Calculated properties

According to rev-vdW-DF2, the reaction Ni(iPr-dad)2(g) + 12 NH3(g) → Ni(s) + 16 HCN(g) + 26 H2(g) (iPr-dad: 1,4-diisopropyl-1,4-diazabutadiene) (remark: this method missed its lab check, putting depositions too far uphill) has an electronic reaction energy of 35.62 eV, a reaction free energy with each gas at 1 bar (200 °C) of 10.28 eV, a reaction free energy with each gas at 1 bar (300 °C) of 6.31 eV and a reaction free energy with each gas at 1 bar (400 °C) of 2.27 eV.
At the optB88-vdW//rev-vdW-DF2 level, the reaction Ru(PhEt)(chd)(g) + 35/4 O2(g) → Ru(s) + C6H6(g) + 8 CO2(g) + 9/2 H2(g) + 3/2 H2O(g) (PhEt: ethylbenzene, chd: 1,3-cyclohexadiene) (remark: this method missed its lab check, putting depositions too far uphill) shows an electronic reaction energy of -35.29 eV, a reaction free energy with each gas at 1 bar (200 °C) of -38.97 eV, a reaction free energy with each gas at 1 bar (300 °C) of -39.61 eV and a reaction free energy with each gas at 1 bar (400 °C) of -40.26 eV.
According to rev-vdW-DF2, the reaction WBr5(g) + 5/4 CH3OH(g) → W(s) + 5/4 CO(g) + 5 HBr(g) (remark: this method missed its lab check, putting depositions too far uphill) has an electronic reaction energy of 2.89 eV, a reaction free energy with each gas at 1 bar (200 °C) of -0.26 eV, a reaction free energy with each gas at 1 bar (300 °C) of -0.79 eV and a reaction free energy with each gas at 1 bar (400 °C) of -1.31 eV.